Q: What does HISS give for GeO2/Ge(111) interface with a nearby oxygen vacancy (4.7 Å into the amorphous GeO2 from interface 1, at a site bonded to 2 Ge) (remark: one site in one model; one charge is only metastable; the same calculation in HSE06 missed its lab check)?
A: The transition level above valence band of Ge (+2/+1) is -0.14 eV, the transition level above valence band of Ge (+2/0) is -0.85 eV and the transition level above valence band of Ge (+1/0) is -1.57 eV.